Simulation summary

Sn_In with added H near the a-HfO₂/a-In₃GaZn₂O₈ interface, 1.5 Å into the amorphous In3GaZn2O8 from interface 1 by r²SCAN (remark: one site in one model; shallow levels aren't counted) => charge state stable throughout the band gap of amorphous In₃GaZn₂O₈ 2 e
H_i near the a-Al₂O₃/a-In₃GaZn₂O₈ interface, 3.6 Å into the amorphous In3GaZn2O8 from interface 2, bonded to 1 O at charge +1, bonded to 1 In + 1 Zn at charge -1 by TASK (remark: one site in one model; shallow levels aren't counted) => charge state stable throughout the band gap of amorphous In₃GaZn₂O₈ 1 e